DFT results

scheelite-type gadolinium lithium fluoride by revPBE+D3 -> elastic stiffness constant C33 142 GPa, elastic stiffness constant C44 34.4 GPa, elastic stiffness constant C66 23.8 GPa
Bi2MnTe4 in R-3m by AM05 -> elastic stiffness constant C33 17.2 GPa, elastic stiffness constant C44 13.1 GPa, elastic stiffness constant C66 21.0 GPa
PrAlO3 in R-3c by revTPSS -> elastic stiffness constant C33 412 GPa, elastic stiffness constant C44 125 GPa, elastic stiffness constant C66 112 GPa
aluminum oxide hydroxide in No. 31 by HSE06 hybrid DFT -> elastic stiffness constant C33 343 GPa, elastic stiffness constant C44 162 GPa, elastic stiffness constant C66 128 GPa